DFT results

crystal  space group  case  method  remark  formation energy [eV]
ZrS2  -  neutral S vacancy in a sheet, 36-atom cell, S-rich  PW91  doubtful: it includes the strain energy of another functional's geometry  2.88
ε-dititanium nitride  -  neutral oxygen at an interstitial site, 24-atom host supercell, N-rich regime  r²SCAN  -  -4.39
Pd2BaPAs  P4/mmm  neutral palladium antisite on the phosphorus site, 30-atom supercell, referenced to the pure elements  GGA-PBEsol  -  0.79
Sb2SSeI2  Pmn21  neutral sulfur antisite on the antimony site (3-fold site), 24-atom supercell, referenced to the pure elements  SevenNet-0+D3(BJ) (machine-learned potential)  -  1.47
SnSi5C6  C2  neutral Si-on-C antisite (site 3 of 3), 36-atom cell, from the pure elements  PBEsol+D3  doubtful: it includes the strain energy of another functional's geometry  2.97
WAlCN  P3m1  neutral carbon vacancy, 36-atom supercell, referenced to the pure elements  GGA-PBE  -  0.67
Ga2SrH2  P-3m1  neutral gallium vacancy, 40-atom supercell, referenced to the pure elements  GGA-PBEsol  doubtful  2.29
GeSi5N8  Pm  neutral N vacancy (site 8 of 8), 28-atom cell, from the pure elements  GGA-PBE  doubtful: it includes the strain energy of another functional's geometry  5.39
ordered InP0.5As0.5  I-42d  neutral indium antisite on the arsenic site, 32-atom supercell, referenced to the pure elements  GGA-PBE  doubtful: it includes the strain energy of another functional's geometry  2.34
ordered Mg0.5Zn0.5O  P-6m2  neutral zinc antisite on the magnesium site, 32-atom supercell, referenced to the pure elements  GGA-PBEsol  -  2.67
ferroelectric LN  -  neutral niobium antisite on the lithium site, 40-atom supercell, referenced to the pure elements  GGA-PBEsol  -  2.27
defect chalcopyrite CdAl2Se4  I-4  neutral Al vacancy (site 1 of 2), 35-atom cell, from the pure elements  r²SCAN  -  4.66
In5GaN6  P3m1  neutral nitrogen vacancy (site 6 of 6), 36-atom supercell, referenced to the pure elements  GGA-PBE  -  1.74
NbMoSe4  P-6m2  neutral Se vacancy (next to 3 Mo), 24-atom cell, from the pure elements  PBE+D3(BJ)  -  3.41
3R-calcium disilicide  R-3m  neutral calcium vacancy, 48-atom host supercell, Si-rich regime  r²SCAN+D3(BJ)  doubtful: it includes the strain energy of another functional's geometry  1.42
ordered Mg0.5Cd0.5Te  P3m1  neutral tellurium vacancy (next to 3 Cd and 1 Mg), 36-atom supercell, referenced to the pure elements  LAK  doubtful: it includes the strain energy of another functional's geometry  2.53
CrTiN2  P4/mmm  neutral chromium vacancy, 32-atom supercell, referenced to the pure elements  rSCAN  doubtful: it includes the strain energy of another functional's geometry  0.92
TiSi2C3  I-4m2  neutral titanium vacancy, 54-atom supercell, referenced to the pure elements  optB88-vdW  doubtful: it includes the strain energy of another functional's geometry  6.93
Cs2SiAs2  Ibam  neutral cesium vacancy, 30-atom supercell, referenced to the pure elements  GGA-PBEsol  -  1.78
MoVN2  P-6m2  neutral vanadium vacancy, 32-atom supercell, referenced to the pure elements  GGA-PBEsol  -  3.47
AlBN2  R3m  neutral aluminum vacancy, 28-atom supercell, referenced to the pure elements  GGA-PBEsol  -  7.57
PtTe  R-3m  neutral tellurium vacancy, Te-rich chemical potentials, 28 atoms per supercell, biaxial ε∥ = -1% in (0001)  PET-OMAD-S (machine-learned potential)  -  2.36
NbTiCN  P-1  neutral titanium vacancy, 32-atom supercell, referenced to the pure elements  GGA-PBEsol  -  4.74
Ga3Al3N5P  P3m1  neutral P-on-N antisite (site 1 of 5), 36-atom cell, from the pure elements  r²SCAN  -  2.83